First-principles data

At the HISS level, trigonal SnGeTe<sub>3</sub> [P-31m, #162] shows a density of states within about 0.2 eV of the Fermi level of 0.309 states/eV per atom.

At the BEEF-vdW level, tetragonal SrAg<sub>2</sub>Zn<sub>2</sub> [P4/nmm, #129] (remark: doubtful: it includes the strain energy of another functional's geometry) shows a formation energy of -0.20 eV per atom.

According to MACE-MPA-0 (machine-learned potential), a neutral O interstitial in orthorhombic Zr<sub>4</sub>AlN<sub>2</sub> [Cmcm, #63] (28-atom cell, chemical potentials of the pure elements) has a formation energy of -3.59 eV.

According to DFT-HSE06, a Mo-for-Mg substitution in wolframite-type magnesium tungstate [P2/c, #13] (1/4 substitution) (remark: doubtful: differences from other cells or methods may come from unequal k-meshes, smearings or other settings) has a largest spin moment on one atom of 1.930 μB.

At the DFT-HSE06 level, tetragonal SrZnIn<sub>2</sub>Sn [I4mm, #107] (remark: doubtful: it includes the strain energy of another functional's geometry) shows a formation energy of -0.35 eV per atom.

At the DFT-HSE06 level, the (100) surface of Ag2SnSTe2 [Cmc21] (19.9 Å film) shows an ionization energy of 5.41 eV.

At the DFT-HSE06 level, the (001) surface of orthorhombic HfZr<sub>5</sub>In<sub>6</sub> [Immm, #71] (13.2-Å-thick slab) shows a calculated band gap of 0.00 eV.

At the DFT-PBEsol level, orthorhombic ordered Si<sub>1.5</sub>Ge<sub>0.5</sub>C [Cmc2<sub>1</sub>, #36] shows a calculated band gap of 1.02 eV.

At the DFT-HSE06 level, a neutral S-site vacancy (site 1 of 3) in a sheet of MnNb<sub>2</sub>S<sub>6</sub> (27-atom host supercell) (remark: not the ground state) shows a net spin moment of the cell of 9.003 μB and a largest spin moment on one atom of 3.830 μB.

At the DFT-PBEsol level, Pd substituting for Na in NaAlPb2O6 [R3] (1 in 4) (remark: doubtful: the moment doesn't fit the electron count, so bands are partly filled on this k-mesh) shows a net spin moment of the cell of 1.593 μB and a largest spin moment on one atom of 1.064 μB.

According to SCAN, a Zn-for-Al substitution in tetragonal LaScAl<sub>2</sub> [P4/mmm, #123] (25% Zn doping) has a density of states within about 0.4 eV of the Fermi level of 0.578 states/eV per atom.

At the DFT-PBEsol level, a slab cut parallel to the (0001) plane of CoNi<sub>2</sub> (slab thickness ca. 12 Å, Miller indices {111} referred to the underlying cubic lattice) shows a work function of 5.01 eV.